| Formula | Space group | Case | Theory | Remark | Result | expt. |
|---|---|---|---|---|---|---|
| InGaTe5 | I-4, no. 82 | - | WC | doubtful: it includes the strain energy of another functional's geometry | energy of mixing from Ga2Te5 and In2Te5 in the I4/m structure 4.657 meV/atom | - |
| beta-Mn2V2O7 | C2/m | - | PET-OMat-S (machine-learned potential) | not the ground state | shear modulus (Hill average) 29.42 GPa; Young's modulus (Hill average) 80.13 GPa; Poisson's ratio (Hill average) 0.362; longitudinal speed of sound in a polycrystal 6.085 km/s; transverse speed of sound in a polycrystal 2.833 km/s; elastic Debye temperature 400.6 K | - |
| ordered Sn0.5Si0.5O2 | Cmmm, no. 65 | point defect Sn_Si^0, 24-atom cell, chemical potentials of the pure elements | DFT-PBE | - | formation energy 3.42 eV | - |
| Bi4O4TeSe | Cmmm, no. 65 | - | DFT-PBE | doubtful: it includes the strain energy of another functional's geometry | energy of mixing from Bi2O2Se and Bi2O2Te in the I4/mmm structure 8.211 meV/atom | - |
| ordered In0.75Ga0.25Sb0.25P0.75 | R3m, no. 160 | point defect V_Ga^0, 32-atom cell, chemical potentials of the pure elements | PBE+D3 | doubtful: it includes the strain energy of another functional's geometry | formation energy 2.11 eV | - |
| 1T-SnSe2 | P-3m1 | In substituting for Sn, 1 in 9 | DFT-HSE06 | - | net spin moment of the cell 1 μB; largest spin moment on one atom 0.064 μB | - |
| Na4MnN2S | P4/mmm, no. 123 | point defect S_N^0, 32-atom cell, chemical potentials of the pure elements | DFT (LDA) | doubtful: it includes the strain energy of another functional's geometry | formation energy -0.72 eV | - |
| La2Y2Lu2O9 | P3m1, no. 156 | point defect F_O (next to 3 La and 1 Lu), substituted fraction x = 1/27 | DFT-PBE | - | lattice constant a 3.740 Å; lattice constant c 18.03 Å; mean distance from the doped site to its 4 nearest neighbours 2.388 Å; change in volume per atom 0.659 % | - |
| tetragonal silver thiogallate (110) surface | - | thickness t = 4.1 Å | HSE06+D3(BJ)-ATM | - | calculated smallest direct gap 3.666 eV | bulk AgGaS2 (chalcopyrite, I-42d): band gap = 2.55 eV |
| rock-salt MgS | Fm-3m | (001) surface, 12.9 Å film | DFT-PBEsol | - | electron affinity 2.80 eV | - |
| Ba2SnTiO6 | P4mm, no. 99 | - | rigid-ion Morse (force field) | doubtful | volume 13.4 Å³/atom | - |
| rocksalt aluminum nitride (110) surface | - | thickness t = 15.7 Å | DFT-PBEsol | - | electron affinity 3.35 eV | AlN (phase not stated): electron affinity = 1.9 eV (clean surface, approximate) |
| β-MoB | Cmcm | (001) surface, 6.1 Å film | DFT-r2SCAN | - | density of states within about 0.2 eV of the Fermi level 0.625 states/eV per atom | - |
| Li2CrO3 | C2/c | (001) surface, 7.0 Å film | PBE+U | - | largest spin moment on one atom 2.159 μB | - |
| ordered ScSbSe0.5S1.5Te | - | two-dimensional crystal | DFT (LDA) | doubtful: it includes the strain energy of another functional's geometry | energy of mixing from ScSbSe2Te and ScSbS2Te as such sheets -16.05 meV/atom | - |
| HfNbW2C3 (11-20) surface | R3m, no. 160 | thickness t = 4.7 Å | DFT-r2SCAN | - | work function 3.83 eV | - |